Computed values

Formula & Symmetry & Case & Method & Remark & Energy of substitution [eV] \\
\hline
ordered SnS$_{0.5}$Te$_{0.5}$ & Pmc2$_1$ & Cl$_{\mathrm{Te}}$, 1 in 8 & r²SCAN & - & -0.30 \\
In$_2$Ga$_5$Sb$_7$ & Cm & Si$_{\mathrm{Sb}}$ (site 3 of 7), 1 in 21 & r²SCAN+SOC & doubtful: it includes the strain energy of another functional's geometry & 0.84 \\